Calculated properties

## orthorhombic NbV2W3Mo6(0 1 0) surface in Cmmm, orthorhombic, slab thickness = 9.4 Å
r2SCAN+SOC results
remark: doubtful: it includes the strain energy of another functional's geometry
E_surf: 3.7 J m⁻²

## tetragonal ZrNi4P2(0 0 1) surface in P42/mnm, tetragonal, slab thickness = 3.5 Å
MACE-MPA-0 (machine-learned potential) results
E_surf: 1.8 J m⁻²

## CsCoF3 in P63/mmc, (11-20) surface, 6.2 Å film
r2SCAN+SOC results
remark: doubtful: it includes the strain energy of another functional's geometry
E_surf: 0.3 J m⁻²

## rhombohedral InGa3AsSb3(11-20) surface in R3m, rhombohedral, slab thickness = 8.6 Å
HSE06 hybrid DFT results
remark: doubtful: it includes the strain energy of another functional's geometry
E_surf: 0.4 J m⁻²

## triclinic ScPd4Au5(0 0 1) surface in P-1, triclinic, slab thickness = 18.2 Å
r2SCAN meta-GGA results
E_surf: 1.3 J m⁻²

## orthorhombic Ga2AlPAs2(0 1 0) surface in Imm2, orthorhombic, slab thickness = 11.9 Å
HSE06 hybrid DFT results
E_surf: 0.7 J m⁻²

## Ni3Ti-type TiPt3(0001) surface, slab thickness = 11.2 Å
vdW-DF3-opt1 results
remark: doubtful: it includes the strain energy of another functional's geometry
E_surf: 2.2 J m⁻²

## monoclinic NbW3Mo6(0 1 0) surface in P21/m, monoclinic, slab thickness = 8.9 Å
HSE06 hybrid DFT results
remark: doubtful: it includes the strain energy of another functional's geometry
E_surf: 3.4 J m⁻²

## BaZn in Pm-3m, (110) surface, 5.6 Å film
PET-OMat-S (machine-learned potential) results
E_surf: 0.3 J m⁻²

## trigonal PtNi3Cu2Al4(11-20) surface in P3m1, trigonal, slab thickness = 4.0 Å
r2SCAN+rVV10 results
E_surf: 1.8 J m⁻²

## tetragonal WPt3Cu2(1 1 0) surface in P4/mmm, tetragonal, slab thickness = 7.8 Å
DFT (PBEsol) results
E_surf: 2.5 J m⁻²

## VPt5Ni6 in Immm, (001) surface, 16.9 Å film
HISS results
remark: doubtful: it includes the strain energy of another functional's geometry
E_surf: 2.1 J m⁻²

## hexagonal BaPdP(11-20) surface in P-6m2, hexagonal, slab thickness = 4.2 Å
PET-MAD-S 1.6 (machine-learned potential) results
E_surf: 0.8 J m⁻²

## hexagonal Nb4NiInC2(11-20) surface in P-6m2, hexagonal, slab thickness = 6.2 Å
SG4 results
remark: doubtful: it includes the strain energy of another functional's geometry
E_surf: 2.6 J m⁻²

## Ba3Sc2Bi4 in C2/m, (110) surface, 13.8 Å film
DFT (PBEsol) results
E_surf: 0.6 J m⁻²

## Pd6Ge2As in P-62m, (10-10) surface, 17.8 Å film
HSE03 results
remark: doubtful: it includes the strain energy of another functional's geometry
E_surf: 1.3 J m⁻²